DFT results

crystal, functional, remark, result, expt.
"cubic CuI(100)/ZnSnAs₂(100) heterostructure, lattice match 3", HSE06, not checked against measurements, valence-band edge of CuI above that of ZnSnAs₂ 0.29 eV, -
"P-4m2 AlInAs2(001) [zincblende (100)] on I-42d ZnSnAs2(100), fit 3", r2SCAN+rVV10 with HSE06 band edges, not checked against measurements, valence-band edge of AlInAs₂ above that of ZnSnAs₂ -0.33 eV; conduction-band edge of AlInAs₂ above that of ZnSnAs₂ 0.42 eV, -
BaTe₃(001)/Bi₂OS₂(001) heterostructure, r2SCAN+rVV10 with HSE06 band edges, -, valence-band edge of BaTe₃ above that of Bi₂OS₂ -0.86 eV; conduction-band edge of BaTe₃ above that of Bi₂OS₂ -0.15 eV, -
PbS(110)/Th₂N₂Te(103) heterostructure, r2SCAN+rVV10 with HSE06 band edges, this method missed its lab check, valence-band edge of PbS above that of Th₂N₂Te -0.08 eV; conduction-band edge of PbS above that of Th₂N₂Te -1.83 eV, -
4H SiC(0001)A/Ag₂SeO₄(001) heterostructure, r2SCAN+rVV10 with HSE06 band edges, -, valence-band edge of SiC above that of Ag₂SeO₄ 0.45 eV; conduction-band edge of SiC above that of Ag₂SeO₄ 1.56 eV, -
AlGaAs₂(001) [zincblende (100)]/ZnSb(100) heterostructure, r2SCAN+rVV10 with HSE06 band edges, this method missed its lab check, valence-band edge of AlGaAs₂ above that of ZnSb -0.36 eV; conduction-band edge of AlGaAs₂ above that of ZnSb 0.81 eV, -
CaCN₂(011̄2)/Bi₂Te₂Se(0001) heterostructure, r2SCAN+rVV10 with HSE06 band edges, this method missed its lab check, valence-band edge of CaCN₂ above that of Bi₂Te₂Se -0.18 eV; conduction-band edge of CaCN₂ above that of Bi₂Te₂Se 4.44 eV, -
"AgInS₂(101)/ZnSnAs₂(101) heterostructure, lattice match 2", r2SCAN+rVV10, this method missed its lab check, valence-band edge of AgInS₂ above that of ZnSnAs₂ -0.36 eV; conduction-band edge of AgInS₂ above that of ZnSnAs₂ 0.16 eV, -
Cmcm Gd3NbO7(010) on Pbca ZnAs(100), r2SCAN+rVV10 with HSE06 band edges, 4f levels left out, valence-band edge of Gd₃NbO₇ above that of ZnAs -2.48 eV; conduction-band edge of Gd₃NbO₇ above that of ZnAs 0.87 eV, -
Pm-3m PbTiO3(100) on P-4m2 AlInP2(001) [zincblende (100)], r2SCAN+rVV10 with HSE06 band edges, -, valence-band edge of PbTiO₃ above that of AlInP₂ -1.81 eV; conduction-band edge of PbTiO₃ above that of AlInP₂ -1.30 eV, -
P41212 TeO2(110) on Fm-3m SrCl2(110), r2SCAN+rVV10 with HSE06 band edges, -, valence-band edge of TeO₂ above that of SrCl₂ 0.51 eV; conduction-band edge of TeO₂ above that of SrCl₂ -2.01 eV, -
I-42d ZnSiAs2(110) on I-4 BPO4(100), r2SCAN+rVV10 with HSE06 band edges, -, valence-band edge of ZnSiAs₂ above that of BPO₄ 6.40 eV; conduction-band edge of ZnSiAs₂ above that of BPO₄ -1.54 eV, -
Si(111)/cubic C(111) heterostructure, r2SCAN+rVV10 with HSE06 band edges, -, valence-band edge of Si above that of C 1.04 eV; conduction-band edge of Si above that of C -3.14 eV, "C on Si: Schottky barrier for holes = 0.45 eV (298 K, mechanically exfoliated graphene contact, p-type Si, approximate), Schottky barrier for electrons = 0.55 eV (lightly doped n-type, diode saturation current)"
"P-4m2 InGaP2(001) [zincblende (100)] on F-43m GaP(100), fit 2", HSE06, not checked against measurements, valence-band edge of InGaP₂ above that of GaP 0.12 eV, -
P63/mmc LiO(10-12) on P4/nmm BaHCl(001), r2SCAN+rVV10 with HSE06 band edges, -, valence-band edge of LiO above that of BaHCl 0.84 eV; conduction-band edge of LiO above that of BaHCl 0.77 eV, -
Pnma SrV2O6(101) on P42/mbc PdSe(110), r2SCAN+rVV10 with HSE06 band edges, this method missed its lab check, valence-band edge of SrV₂O₆ above that of PdSe -0.80 eV; conduction-band edge of SrV₂O₆ above that of PdSe 2.51 eV, -
LaYO₃(001)/BiSe₂(100) heterostructure, r2SCAN+rVV10 with HSE06 band edges, -, valence-band edge of LaYO₃ above that of BiSe₂ -2.01 eV; conduction-band edge of LaYO₃ above that of BiSe₂ 3.58 eV, -
"F-43m CuBr(100) on I-42d ZnSnAs2(100), fit 3", r2SCAN+rVV10, not checked against measurements, valence-band edge of CuBr above that of ZnSnAs₂ 0.52 eV; conduction-band edge of CuBr above that of ZnSnAs₂ 1.11 eV, -
Pnma YScO3(001) on Pbca ZnAs(010), r2SCAN+rVV10 with HSE06 band edges, -, valence-band edge of YScO₃ above that of ZnAs -3.13 eV; conduction-band edge of YScO₃ above that of ZnAs 2.26 eV, -
CdCN₂(011̄2)/PdSe(110) heterostructure, r2SCAN+rVV10 with HSE06 band edges, this method missed its lab check, valence-band edge of CdCN₂ above that of PdSe 0.33 eV, -
InGaP₂(001) [zincblende (100)]/PtP₂(100) heterostructure, r2SCAN+rVV10 with HSE06 band edges, this method missed its lab check, valence-band edge of InGaP₂ above that of PtP₂ -0.12 eV; conduction-band edge of InGaP₂ above that of PtP₂ -0.06 eV, -
Cu₂MgSiS₄(010)/Bi₂Te₃(0001) heterostructure, r2SCAN+rVV10 with HSE06 band edges, -, valence-band edge of Cu₂MgSiS₄ above that of Bi₂Te₃ -0.70 eV; conduction-band edge of Cu₂MgSiS₄ above that of Bi₂Te₃ 2.33 eV, -
BiSe₂(100)/BaZrN₂(001) heterostructure, r2SCAN+rVV10 with HSE06 band edges, -, valence-band edge of BiSe₂ above that of BaZrN₂ -0.24 eV; conduction-band edge of BiSe₂ above that of BaZrN₂ -1.52 eV, -
In₄Se₃(010)/LaAsTe(001) heterostructure, r2SCAN+rVV10 with HSE06 band edges, this method missed its lab check, valence-band edge of In₄Se₃ above that of LaAsTe 0.02 eV, -
tetragonal BaTiO₃(100)/CaHBr(001) heterostructure, r2SCAN+rVV10 with HSE06 band edges, -, valence-band edge of BaTiO₃ above that of CaHBr 0.92 eV; conduction-band edge of BaTiO₃ above that of CaHBr -0.95 eV, -
GaSb(110)/BiSe₂(100) heterostructure, r2SCAN+rVV10 with HSE06 band edges, -, valence-band edge of GaSb above that of BiSe₂ 0.46 eV; conduction-band edge of GaSb above that of BiSe₂ 0.37 eV, -
BaSrTi₂O₆(110) [perovskite (100)]/CaHCl(001) heterostructure, r2SCAN+rVV10 with HSE06 band edges, -, valence-band edge of BaSrTi₂O₆ above that of CaHCl 0.69 eV; conduction-band edge of BaSrTi₂O₆ above that of CaHCl -0.92 eV, -
tetragonal ZrO₂(100)/InGaSb₂(100) [zincblende (110)] heterostructure, r2SCAN+rVV10 with HSE06 band edges, -, valence-band edge of ZrO₂ above that of InGaSb₂ -3.87 eV; conduction-band edge of ZrO₂ above that of InGaSb₂ 1.74 eV, -
BAs(111)B/InSiTe₃(0001) heterostructure, r2SCAN+rVV10 with HSE06 band edges, this method missed its lab check, valence-band edge of BAs above that of InSiTe₃ 0.14 eV, -
R3m GeTe(11-20) on P63/mmc SrIn2P2(0001), r2SCAN+rVV10 with HSE06 band edges, this method missed its lab check, valence-band edge of GeTe above that of SrIn₂P₂ 0.12 eV; conduction-band edge of GeTe above that of SrIn₂P₂ -0.28 eV, -
NiPS₃(001)/trigonal GeO₂(101̄0) heterostructure, r2SCAN+rVV10 with HSE06 band edges, -, valence-band edge of NiPS₃ above that of GeO₂ 3.08 eV; conduction-band edge of NiPS₃ above that of GeO₂ 0.58 eV, -
F-43m SiGe(110) on I-42d ZnSnP2(110), r2SCAN+rVV10, not checked against measurements, valence-band edge of SiGe above that of ZnSnP₂ 0.48 eV; conduction-band edge of SiGe above that of ZnSnP₂ -0.13 eV, -